Within DFT-PBE, a neutral missing Ta atom (VTa) in MgTa2O6 (magnesium tantalate) in Pmn2_1 (cell size N_atoms = 36) is found to have a net spin magnetic moment per cell of 5 μB and a maximum site-projected spin moment of 0.929 μB. A neutral Pb vacancy in Pb2FeTaO6 in Fm-3m (40-atom cell) was studied in AM05 (remark: not the ground state), where its net spin magnetic moment per cell equals 18 μB and its maximum site-projected spin moment equals 3.660 μB. Within DFT-PBE, I-site W (WI) in LiIO3 (lithium iodate) in P6_3 (substitution level 1/6) is found to have a net spin magnetic moment per cell of 1 μB and a maximum site-projected spin moment of 0.124 μB. Within DFT (LDA), a neutral missing N atom (VN) (site 3 of 4) in α-germanium nitride (cell size N_atoms = 28) (remark: doubtful) is found to have a net spin magnetic moment per cell of 0.365 μB and a maximum site-projected spin moment of 0.063 μB. A neutral As vacancy (next to 6 Ag and 3 Ca) in CaAgAs in P31m (27-atom cell) was studied in DFT-PBEsol (remark: doubtful), where its net spin magnetic moment per cell equals 0.001 μB and its maximum site-projected spin moment equals 0.000 μB. A neutral missing Mn atom (VMn) in HgMnO3 in Pm-3m (cell size N_atoms = 40) was studied in DFT-r2SCAN, where its net spin magnetic moment per cell equals 19.86 μB and its maximum site-projected spin moment equals 2.341 μB. Si-site Ni (NiSi) in CeRu2Si2 in I4/mmm (25% Ni substitution) was studied in DFT-PBEsol, where its net spin magnetic moment per cell equals 0.000 μB. S-site Bi (BiS) in a sheet of Al2SeS (substitution level 1/8) was studied in DFT (LDA), where its net spin magnetic moment per cell equals 1 μB and its maximum site-projected spin moment equals 0.519 μB. Within DFT (LDA), a neutral missing Ge atom (VGe) in GeSi2N4 in Cc (cell size N_atoms = 28) is found to have a net spin magnetic moment per cell of 4 μB and a maximum site-projected spin moment of 0.592 μB. Pb substituting for Sc in Sc2O3 in R-3c (6.25% Pb) was studied in DFT-PBE, where its net spin magnetic moment per cell equals 1 μB and its maximum site-projected spin moment equals 0.140 μB. A neutral missing Zr atom (VZr) in Hf3Zr2Se10 in P-3m1 (cell size N_atoms = 45) was studied in PBE+D3(BJ) (remark: doubtful), where its net spin magnetic moment per cell equals 0.200 μB and its maximum site-projected spin moment equals 0.021 μB. Neutral Se on the Mn site (SeMn) in Mn2SSe in R-3m (cell size N_atoms = 28) was studied in PBEsol+U (remark: doubtful: the moment doesn't fit the electron count, so bands are partly filled on this k-mesh), where its net spin magnetic moment per cell equals 1.74 μB and its maximum site-projected spin moment equals 4.405 μB.